Calculated properties

OFR2 predicts that the barium lanthanum manganese sulfide BaLaMn2S5 (P4/mmm, #123) (+1.5% (001) biaxial strain) has a net moment of 1.0 μB per atom.

PET-MAD-S 1.6 (machine-learned potential) gives the zirconium tungsten carbide ZrW2C2 (Immm, #71) (remark: without LO-TO splitting) a top optical phonon of 685 cm⁻¹.